formula; space group; system; method; remark; result
CdSe; -; 2D slab; PBE; -; "mean distance to the closest neighbouring atom 2.768 angstrom; vertical height h between the lowest and highest atoms 3.260 angstrom; cell parameter a 3.939 angstrom; mean distance d_avg of the 5 nearest atoms from the Cd site 2.816 angstrom"
Re₂VS₄Se₂; -; 2D slab, +4% biaxial strain in its plane; PBEsol; -; "mean distance to the closest neighbouring atom 2.397 angstrom; vertical height h between the lowest and highest atoms 3.115 angstrom; minimum first-shell coordination distance d_min of S 2.347 angstrom; maximum distance from S to its first-shell neighbors 2.442 angstrom"
AuIn; P3m1, no. 156; -3% biaxial strain in the (0001) plane, other dimensions held; PBE; -; "mean distance to the closest neighbouring atom 2.851 angstrom; minimum first-shell coordination distance d_min of Au 2.778 angstrom; maximum distance from Au to its first-shell neighbors 2.851 angstrom"
anatase TiO2; I41/amd; +3% shear strain between [100] and [001]; PBEsol; -; "mean distance to the closest neighbouring atom 1.928 angstrom; minimum first-shell coordination distance d_min of Ti 1.926 angstrom; maximum distance from Ti to its first-shell neighbors 1.986 angstrom"
WFeZn₂; P4/mmm, no. 123; on the lattice of CrFeZn2; PBEsol; -; "mean distance to the closest neighbouring atom 2.514 angstrom; mean distance d_avg of the 14 nearest atoms from the W site 2.771 angstrom"
Ti2GaAl; P4/mmm; +4.5% uniaxial strain along [110], other dimensions held; PBE; -; "mean distance to the closest neighbouring atom 2.816 angstrom; minimum first-shell coordination distance d_min of Ti 2.802 angstrom; maximum distance from Ti to its first-shell neighbors 2.919 angstrom"
LiAg; Pm3̄m, no. 221; on the lattice of ScAg; PBEsol; -; "mean distance to the closest neighbouring atom 2.929 angstrom; mean distance d_avg of the 8 nearest atoms from the Li site 2.929 angstrom"
NiTa2S4; -; sheet; PBEsol; -; "mean distance to the closest neighbouring atom 2.411 angstrom; vertical height h between the lowest and highest atoms 8.882 angstrom; cell parameter a 3.318 angstrom; mean distance d_avg of the 6 nearest atoms from the Ni site 2.339 angstrom"
Ti2MoS4Se2; -; sheet, on the lattice of W2MoS4Se2; PBEsol; -; "mean distance to the closest neighbouring atom 2.402 angstrom; vertical height h between the lowest and highest atoms 3.379 angstrom; mean distance d_avg of the 6 nearest atoms from the Ti site 2.427 angstrom"
MgCdAl₄O₈; F4̄3m, no. 216; on the lattice of MgZnAl4O8; PBE; -; "mean distance to the closest neighbouring atom 1.924 angstrom; mean distance d_avg of the 4 nearest atoms from the Cd site 2.051 angstrom"
Ga6P2AsSb3; P3m1; +3% shear strain between [0001] and [11-20]; PBEsol; -; "mean distance to the closest neighbouring atom 2.469 angstrom; minimum first-shell coordination distance d_min of Ga 2.357 angstrom; maximum distance from Ga to its first-shell neighbors 2.655 angstrom"
SnGe₂O₆; C2, no. 5; +2% biaxial strain in the (010) plane; PBEsol; doubtful; "mean distance to the closest neighbouring atom 1.790 angstrom; minimum first-shell coordination distance d_min of O 1.762 angstrom"
zinc-blende TaC; -; +4.5% shear strain between [001] and [110]; PBEsol; -; "mean distance to the closest neighbouring atom 2.064 angstrom; minimum first-shell coordination distance d_min of C 2.064 angstrom; maximum distance from C to its first-shell neighbors 2.087 angstrom"
Ga4TeSe2S; -; sheet; r2SCAN; -; "mean distance to the closest neighbouring atom 2.444 angstrom; vertical height h between the lowest and highest atoms 4.952 angstrom; cell parameter a 3.813 angstrom; unit-cell edge length b 6.576 angstrom; mean distance d_avg of the 4 nearest atoms from the Ga site 2.474 angstrom"
WMo₃S₆Se₂; Pmm2, no. 25; +1.2% shear strain between [100] and [001]; r2SCAN+D3(BJ); -; "mean distance to the closest neighbouring atom 2.417 angstrom; minimum first-shell coordination distance d_min of Mo 2.391 angstrom; maximum distance from Mo to its first-shell neighbors 2.520 angstrom"
GaZn; P6̄m2, no. 187; on the lattice of CdZn; PBEsol; -; "mean distance to the closest neighbouring atom 2.919 angstrom; mean distance d_avg of the 12 nearest atoms from the Ga site 2.924 angstrom"
GaAl₂N₃; Cm, no. 8; on the lattice of InAl2N3; PBEsol; -; "mean distance to the closest neighbouring atom 1.970 angstrom; mean distance d_avg of the 4 nearest atoms from the Ga site 2.012 angstrom"
Zr4TaNbMo2N8; Fmm2; +3% biaxial strain in the (001) plane, other dimensions held; PBEsol; -; "mean distance to the closest neighbouring atom 2.235 angstrom; minimum first-shell coordination distance d_min of Nb 2.225 angstrom; maximum distance from Nb to its first-shell neighbors 2.254 angstrom"
ordered PbS₀.₅Te₀.₅; R3̄m, no. 166; +1% biaxial strain in the (11-20) plane, other dimensions held; PBEsol; -; "mean distance to the closest neighbouring atom 3.045 angstrom; minimum first-shell coordination distance d_min of Te 3.209 angstrom; maximum distance from Te to its first-shell neighbors 3.218 angstrom"
BiInBr₆; -; 2D slab, +2.4% biaxial strain in its plane; PBEsol; -; "mean distance to the closest neighbouring atom 2.719 angstrom; vertical height h between the lowest and highest atoms 3.153 angstrom; minimum first-shell coordination distance d_min of Br 2.696 angstrom; maximum distance from Br to its first-shell neighbors 2.879 angstrom"
CrMoO₆; -; 2D slab, on the lattice of WMoO6; PBE; doubtful; "mean distance to the closest neighbouring atom 1.771 angstrom; vertical height h between the lowest and highest atoms 6.158 angstrom; mean distance d_avg of the 5 nearest atoms from the Cr site 1.845 angstrom"
SnTe; R3̄m, no. 166; on the lattice of GeTe; PBEsol; -; "mean distance to the closest neighbouring atom 2.972 angstrom; mean distance d_avg of the 6 nearest atoms from the Sn site 2.972 angstrom"
CuAu-type In₀.₅Ga₀.₅As; -; +1.6% biaxial strain in the (001) plane, other dimensions held; r2SCAN; -; "mean distance to the closest neighbouring atom 2.546 angstrom; minimum first-shell coordination distance d_min of In 2.645 angstrom; maximum distance from In to its first-shell neighbors 2.645 angstrom"
ScGaO₃; R3c, no. 161; +2% biaxial strain in the (0001) plane, other dimensions held; PBE; -; "mean distance to the closest neighbouring atom 2.003 angstrom; minimum first-shell coordination distance d_min of Sc 2.119 angstrom; maximum distance from Sc to its first-shell neighbors 2.197 angstrom"
TlGeI3; R3m; on the lattice of CsGeI3; r2SCAN; -; "mean distance to the closest neighbouring atom 2.905 angstrom; mean distance d_avg of the 12 nearest atoms from the Tl site 4.266 angstrom"
Zr₁₀Al₆O; P3̄1m, no. 162; -3.6% biaxial strain in the (11-20) plane, other dimensions held; PBE; -; "mean distance to the closest neighbouring atom 2.564 angstrom; minimum first-shell coordination distance d_min of Al 2.787 angstrom; maximum distance from Al to its first-shell neighbors 3.539 angstrom"
Al2TeSe; R3m; +1.5% shear strain between [11-20] and [0001]; PBE+D3(BJ); -; "mean distance to the closest neighbouring atom 2.548 angstrom; minimum first-shell coordination distance d_min of Se 2.504 angstrom; maximum distance from Se to its first-shell neighbors 2.506 angstrom"
ordered Ni₂Si₀.₅Ge₀.₅; P6̄m2, no. 187; on the lattice of Pd4SiGe; PBEsol; -; "mean distance to the closest neighbouring atom 2.501 angstrom; avg. 1NN shell distance (Ni site) 2.733 angstrom"
Ta₃Nb₃CN₂; P3m1, no. 156; -2.25% biaxial strain in the (0001) plane, other dimensions held; PBEsol; -; "mean distance to the closest neighbouring atom 2.137 angstrom; minimum first-shell coordination distance d_min of Ta 2.127 angstrom; maximum distance from Ta to its first-shell neighbors 2.145 angstrom"
NaBaHfBiO₆; F4̄3m, no. 216; -; PBE; doubtful; "mean distance to the closest neighbouring atom 2.254 angstrom; cell parameter a 8.374 angstrom; mean distance d_avg of the 6 nearest atoms from the Hf site 2.072 angstrom"
AlP; P6₃mc, no. 186; on the lattice of AlAs; PBEsol; -; "mean distance to the closest neighbouring atom 2.455 angstrom; mean distance d_avg of the 4 nearest atoms from the P site 2.459 angstrom"
AlB₇N₈; Cmm2, no. 35; -3% uniaxial strain along [001], other dimensions held; PBE+D3(BJ); -; "mean distance to the closest neighbouring atom 1.441 angstrom; minimum first-shell coordination distance d_min of N 1.370 angstrom; maximum distance from N to its first-shell neighbors 1.482 angstrom"